First-principles data

Zr substituting for Mo in free-standing monolayer 2H-MoS$_{2}$ was studied in dielectric-dependent range-separated hybrid r2SCAN, where its ground-state charge for electron chemical potential at midgap equals -1 e, its highest stable charge state equals 1 e and its smallest stable q (signed) equals -2 e.

One Kr atom in amorphous SiOCN containing 11 atomic percent hydrogen (modeled as Si$_{40}$O$_{40}$N$_{18}$C$_{10}$H$_{14}$) (at the diffusion bottleneck of one supercell, ring containing 11 Si, 2 C, 2 N and 7 O, centred 2.29 Å from the nearest atom of the undistorted network, closest approach Kr···H 2.47 Å) was studied in rev-vdW-DF2 on r2SCAN+rVV10 geometries (remark: not checked against measurements; the glass is a bond-switching model), where its E$_{TS}$ − E$_{gas}$ for permeation (TS: highest point of the easiest path through the glass, gas: free-gas reference state) equals 0.71 eV and its percolation barrier for diffusion through the glass, measured from the deepest site equals 1.02 eV.

The reaction MoO2Cl2 → MoO2Cl* + Cl* at a full inhibitor layer of (dimethylamino)trimethylsilane (bound by SiMe3(NMe2) → SiC5H14N* + ½ H2; 2.0 per nm²), less one molecule per cell, on clean (0001) surface of cobalt (1.47 nm² periodic slab, gas held at 10 Pa) was studied in transition-state theory on optB88-vdW//r2SCAN+rVV10 (remark: not checked against measurements; an upper limit; with estimated vibrations), where its log10(net TOF / s⁻¹) at 250 °C, without competing reactions equals 4.2, its log10(net TOF / s⁻¹) at 400 °C, without competing reactions equals 4.2 and its log10(net TOF / s⁻¹) at 550 °C, without competing reactions equals 4.1.

Within RPBE//rev-vdW-DF2, Ir(111)-adsorbed BHN(C(CH$_{3}$)(NCH$_{3}$))(CH$_{3}$) (remark: the same calculation in rev-vdW-DF2 missed its lab check; some starts fell apart, so it may be short-lived) is found to have a formation energy referenced to gas-phase BH$_{3}$, NH$_{3}$, CH$_{4}$ and H$_{2}$ of 3.41 eV.

wurtzite AlN with Mg on 16.7% of the cation sites and Si on 16.7% of the cation sites ((0001) film at 0% biaxial strain, one quasi-random Al32Mg8Si8N48 cell) was studied in r2SCAN+rVV10, where its mean net Bader charge of Al equals 2.50 e, its mean net Bader charge of Mg equals 1.69 e, its mean net Bader charge of Si equals 3.15 e and its mean net Bader charge of N equals -2.47 e.

Within RPBE, the Σ3 (111)[1-10] symmetric tilt grain boundary in bcc W (uniaxial tensile strain along the GB normal, no Poisson contraction, 0 K, 30-site bicrystal, narrowest width 4.5 Å, GB separation 14 Å, cutoff energy 520 eV) (remark: not checked against measurements; usually a few % past an instability) is found to have a theoretical tensile strength from the maximum of the normal stress–strain curve of 42.2 GPa.

Within r2SCAN on r2SCAN+rVV10 geometries, a B atom (bonded to 3 F, and to O of the surface) of intact adsorbed BF3 on Mo(110), with half a layer of O in threefold hollows (2×1) (coverage 0.89 per nm²) is found to have a ground-state q$_{Bader}$(B) of 2.45 e, a B Bader charge (core-hole state, incl. hole charge) of 2.26 e and an adsorbate Bader electron gain in the core-hole state (overstates charge transfer) of 0.58.

MoO2Cl2 adsorbed on a full inhibitor layer of pyrrole (bound by pyrrole + OH* → C4H4N* + H2O; 2.7 per nm²) on OH-terminated amorphous Al$_{2}$O$_{3}$ (7.2 OH nm⁻²) (supercell area of 1.11 nm²) was studied in r2SCAN+rVV10 (remark: one patch of a glass that a learned potential made; the slab has a lower form), where its shortest distance from the molecule's O to the surface's H equals 1.92 angstrom, its shortest distance from the molecule's O to the surface's Al equals 1.95 angstrom, its z(Mo, precursor) − z(top heavy atom, undisturbed layer) equals -0.3 angstrom and its adsorbate net charge from Bader analysis equals -0.20 e.

Within r²SCAN, an O atom (bonded to 2 In and 2 Zn; 3.70 Å from the defect) at interstitial H (charge -1; as H on metal; nearest metals In at 1.9 Å, In at 1.9 Å, Zn at 3.5 Å, Zn at 3.5 Å and In at 3.6 Å) in a-InGaZnO (In:Ga:Zn = 4:2:3) (remark: not checked against measurements; a learned potential made the glass; usually not the lowest form at this charge; includes a lasting rearrangement of the glass; without the cell's charged background, about 0.2 eV higher per unit of positive charge; with the core hole its sign may differ) is found to have an initial-state ΔBE(O 1s) vs. the O mean in the defect-free film of 0.11 eV and a ΔE$_{B}$(O 1s, initial state) with respect to the same site in the defect-free cell of -0.24 eV.

Within ωB97M-V/SMD//B3LYP-D4 with 12 explicit outer waters, the aqueous equilibrium [CeF3(H2O)3] ⇌ [CeF3(OH)(H2O)2]⁻ + H⁺ (remark: this method missed its lab check; the method's mean absolute error on like measurements is 1.6 log units) is found to have a pKa value at 25 °C of 12.7 and a standard reaction free energy ΔG° at 25 °C of 72.6 kJ mol⁻¹.

Cu(P(CH3)3)Cp adsorbed on Al-terminated θ-CuAl2(001) was studied in rev-vdW-DF2, where its ZPE change on adsorption equals -0.01 eV, its sum of net atomic Bader charges over the adsorbate equals -1.20 e, its adsorption-induced work function change at a coverage of one adsorbate per 1.83 nm² equals -0.69 eV and its ω$_{max}$ of the adsorbate (harmonic) equals 3126 1/cm.

interstitial H at the (211) twin boundary in C11b WSi2 (one solute atom per 0.85 nm²) was studied in PBEsol (remark: not checked against measurements), where its ground-state-site segregation energy from an interstitial site in bulk WSi$_{2}$ (negative if energetically favourable) equals -0.82 eV.

the gas-phase reaction SiBr(CH3)3 → Si(CH2)(CH3)2 + HBr was studied in PBE0-D3(BJ) (remark: the same calculation in ωB97M-V missed its lab check on main-group barriers; the saddle lies below the separated products), where its transition-state enthalpy relative to reactants at 298 K, one step equals 288.4 kJ mol⁻¹ and its activation entropy ΔS‡ at 298 K, 1 bar, one step equals 19 J/(mol K).

Within PBE0-D3(BJ), gaseous GeH3Me is found to have a distance from the central Ge to the ligand H atom of 1.530 angstrom, a distance from the central Ge to the ligand C atom of 1.946 angstrom, an intrinsic atomic orbital charge on the central Ge of 0.51 e and a Bader charge of the central Ge atom of 1.43 e.

Vacancy-mediated cobalt diffusion in Ti (titanium) (space group P6$_{3}$/mmc, no. 194) (substitutional on the Ti site, paired with V_Ti) was studied in r²SCAN, where its magnetic moment of Co at the transition state equals 1.59 μB, its relaxation volume at the saddle point equals -11.8 Å^3 and its closest Co-Ti contact in the saddle-point configuration equals 2.31 angstrom.

The reaction N-H* + HfI4 → N-HfI3* + HI on AlN(0001), with NH2 on three in four of the top Al atoms and NH3 on the rest (1.00 nm² cell) was studied in r2SCAN+rVV10 (remark: not checked against measurements; the polar slab has an unscreened field), where its ΔE$_{rxn}$ (separated reactants → separated products) equals -1.10 eV.

Within r2SCAN (VASP), the P vacancy at the antiphase boundary on (110) in GaP (gallium monophosphide) (space group F$\bar{4}$3m, no. 216) (after in-plane rigid-body translation from the ideal structure, charge state +1, relative to the same site in the bulk) (remark: not checked against measurements; the reference site may not be converged) is found to have a site energy at 1.0 Å from the fault center with 1 P and 3 Ga neighbors of -0.830 eV, an E$_{site}$ at d = 2.9 Å from the fault center (next to 4 Ga) of -0.359 eV, an E$_{site}$ at d = 4.8 Å from the fault center (next to 4 Ga) of -0.012 eV and an E$_{site}$ at d = 6.8 Å from the fault center (next to 4 Ga) of -0.115 eV.

Within transition-state theory on r2SCAN+rVV10, the reaction C6H17N2Si* + H2O → SiMe2(NMe2)2 + OH* at a full inhibitor layer of bis(dimethylamino)dimethylsilane (bound by SiMe2(NMe2)2 → SiC6H17N2* + ½ H2; 1.9 per nm²) on bare Ru(0001) (1.57 nm² cell, gas at 10 Pa) (remark: this method missed its lab check on layers' densities and losses; the reference surface relaxed to a lower form) is found to have a log10 of the first-order rate constant for desorption of the gaseous product in s⁻¹ at 250 °C of 11.0 and a log10 of the reactive sticking coefficient at 250 °C of -6.5.

Al(Me-amd)(CH3)2 adsorbed on Ni(111) (Me-amd: N,N'-dimethylacetamidinate) was studied in detailed balance with unit sticking on rev-vdW-DF2 (remark: this method missed its lab check on binding energies), where its log10 k$_{des}$ (s⁻¹) at 200 °C equals 2.5, its log10 k$_{des}$ (s⁻¹) at 300 °C equals 5.7 and its log10 k$_{des}$ (s⁻¹) at 400 °C equals 7.9.

An O atom (neighbours Zn at 1.98 Å (which has 4 O), In at 2.08 Å (5 O), In at 2.12 Å (5 O)) in a-InGaZnO (In:Ga:Zn = 5:1:3) (non-defective cell, melt-quench realization 4, spectrum broadened by 1 eV, photon energies calibrated using the experimental ZnO peak) was studied in r2SCAN with half a core hole (remark: such values missed their lab check; a learned potential made the glass), where its oxygen K-edge photoabsorption onset (defined by σ reaching 0.25 Mb) equals 530.79 eV, its centroid energy of the O K-edge absorption spectrum between 528 and 548 eV equals 538.21 eV, its position of the 1st of 4 absorption peaks at the O K edge equals 533.1 eV, its position of the 2nd of 4 oxygen K-edge absorption peaks equals 535.4 eV, its energy of the 3rd of 4 peaks in the O K-edge XAS spectrum equals 538.5 eV and its oxygen K-edge absorption peak energy (4th of 4 peaks) equals 544.1 eV.

Within harmonic transition-state theory on rev-vdW-DF2, scission of Al(CH$_{3}$)$_{2}$ClF* into Al(CH$_{3}$)$_{2}$Cl* and F* on γ-TiAl(110) terminated by Al (remark: this method missed its lab check on barriers) is found to have a log10 k$_{f}$(200 °C) in s⁻¹ of 1.3, a log10 k$_{f}$(300 °C) in s⁻¹ of 3.4, a log10 k$_{f}$(400 °C) in s⁻¹ of 4.9 and a common logarithm of the rate constant of the back reaction in s⁻¹ per site, at 300 °C and unit coverages of 7.4.

A metal with a share of the trapped electrons at an O vacancy (charge 0) in a-InGaZnO (In:Ga:Zn = 3:2:1) was studied in LAK on r2SCAN geometries (remark: such values missed their lab check, which had only other elements; a learned potential made the glass; some sites may ionize in a larger cell; some sites aren't minima in HSE06), where its mean magnitude of the ¹¹⁵In quadrupolar coupling constant C_Q over 9 sites where that atom is In equals 256 MHz, its min abs(C_Q) for ¹¹⁵In over 9 sites where that atom is In equals 142 MHz, its largest absolute ¹¹⁵In quadrupole coupling constant C_Q among 9 sites where the atom is In equals 360 MHz and its 1σ dispersion in the magnitude of C_Q (e²qQ/h) for ¹¹⁵In over 9 indium sites equals 80 MHz.

N-doped amorphous In-Zn-O (one N_O, In:Zn = 1:3) (site-averaged) was studied in r²SCAN (remark: a learned potential made the glass; not checked against measurements, and a related check on crystals missed; a single hole may be bound too weakly), where its effective U of the defect equals 0.24 eV.

the reaction CH3CH* → CH2CH* + H* on Ni/Si-terminated NiSi(111) was studied in harmonic transition-state theory on optB88-vdW//rev-vdW-DF2 (remark: the same calculation in rev-vdW-DF2 missed its lab check on barriers), where its log10 k$_{f}$(200 °C) in s⁻¹ equals -1.3, its log10 k$_{f}$(300 °C) in s⁻¹ equals 1.1, its log10 k$_{f}$(400 °C) in s⁻¹ equals 2.8 and its common logarithm of the rate constant of the back reaction in s⁻¹ per site, at 300 °C and unit coverages equals -4.6.